Computed values

According to SevenNet-0 (machine-learned potential), Pb4Sn2S4TeSe in Amm2 (+1% biaxial strain in the (001) plane) has a volume per atom of 29.6 Å³/atom.

At the SevenNet-l3i5 (machine-learned potential) level, Fe5Co2Pt2Ni in P4/mmm (+2% uniaxial strain along [110]) (remark: doubtful: it relaxed to a cell whose proportions differ from the given one's by over 8%) shows a volume per atom of 12.5 Å³/atom.